DFT results

Sb2SeTe2, sheet, under +1.2% of biaxial strain in its plane by GGA-PBE → ionization potential 5.12 eV
A-type scandium oxide, (0001) surface, t$_{film}$ = 11.1 Å by r²SCAN → ionization potential 7.31 eV
tetragonal lead(II) oxide, 2D form, 1 monolayer by RPBE → ionization potential 4.24 eV
trigonal In$_2$GaAlP$_4$ (P3m1), (11-20) surface, t$_{film}$ = 6.1 Å by GGA-PBE → ionization potential 5.58 eV
Sb$_6$SSe$_4$Te$_4$, 2D form by GGA-PBEsol (remark: doubtful) → ionization potential 5.26 eV
trigonal In$_5$GaN$_6$ (P31m), (10-10) surface, t$_{film}$ = 15.6 Å by r2SCAN+D3(BJ) → ionization potential 5.34 eV
orthorhombic PdSeS (Pca2$_1$), (010) surface, t$_{film}$ = 5.9 Å by GGA-PBEsol → ionization potential 5.30 eV
tetragonal AlVO$_4$ (aluminum vanadate) (I-4m2), (100) surface, t$_{film}$ = 5.5 Å by GGA-PBE → ionization potential 7.35 eV
rhombohedral NaLiCl$_2$ (R-3m), (11-20) surface, t$_{film}$ = 7.5 Å by r²SCAN → ionization potential 6.88 eV
Ge$_2$AsP, 2D form by revPBE → ionization potential 5.32 eV
trigonal Mg$_3$Cd$_3$S$_3$Te$_2$Se (P31m), (10-10) surface, t$_{film}$ = 19.5 Å by HSE06@PBE → ionization potential 6.40 eV
rhombohedral BiScSe$_2$Te (R3m), 2D form, 1 monolayer by rVV10 (remark: doubtful) → ionization potential 5.73 eV